Zn2Mn2GeO8 (C2/m, No. 12)
functional: DFT-r2SCAN
formation enthalpy: -1.86 eV per atom

Pt2B (P42/mnm, No. 136), (110) face
functional: DFT-r2SCAN
surface energy γ: 1.33 J/m²

YZr3Ni5Sb5 (P1, No. 1)
functional: DFT-r2SCAN
calculated Kane energy at the minimum direct band gap: 0.03 eV

Li22Cu7Ge7Te4 (R3m, No. 160), (0001) face
functional: r²SCAN+rVV10
surface energy γ: 0.40 J/m²

double perovskite Ba2LuTaO6
functional: PBE0
electronic dielectric constant: 4.08
lowest optical phonon frequency ω_opt(Γ): -45 1/cm
ω_max(Γ) with LO–TO splitting: 838 1/cm

TiVC (I-42d)
functional: r²SCAN, from the optical spectrum
free-carrier plasma frequency ωp: 2.85 eV

HgGa2Se2 (P63/mmc, No. 194)
functional: HSE06+D3
total magnetic moment per atom: 0.00 Bohr magnetons per atom

Fe2PdF6 (P42/mnm, No. 136)
functional: r²SCAN+U
total magnetic moment per atom: 0.00 Bohr magnetons per atom

Be3B8O6N6 (Pmm2, No. 25)
functional: DFT-r2SCAN
formation enthalpy: -1.98 eV per atom

PtGeTe (P213), temperature: 300, bands: hse06, carriers: holes, doping: 19
functional: perturbation theory (r²SCAN)
electronic dielectric constant supplied to AMSET: 25.6

K8Bi3Ta5O24 (R3m, No. 160)
functional: DFT-HSE06
total magnetic moment per atom: 0.00 Bohr magnetons per atom

Ni3Sb (Pmmn, No. 59)
functional: DFT-PBEsol
shear modulus G: 60 GPa
modulus of elasticity in tension: 163 GPa

HgIn4P5 (I-4, No. 82)
functional: r²SCAN+rVV10
total magnetic moment per atom: 0.00 Bohr magnetons per atom

Sn3TeS5 (I212121, No. 24)
functional: r²SCAN+rVV10 with the gap of HSE06, with independent particles
193 nm k value of the film: 1.71
index of refraction of the film at 193 nm: 1.99

CaMnAlF7 (P2/m), (10-1) surface
functional: r²SCAN+U
surface energy γ: 0.58 J/m²

LiMgSn (F-43m, No. 216)
functional: r²SCAN+rVV10
ρ: 3.39 g/cc
energy above the lowest-energy combination of other phases: 263 meV per atom
cohesive energy per atom: 2.37 eV per atom
Fermi-level density of states: 0.46 per eV per atom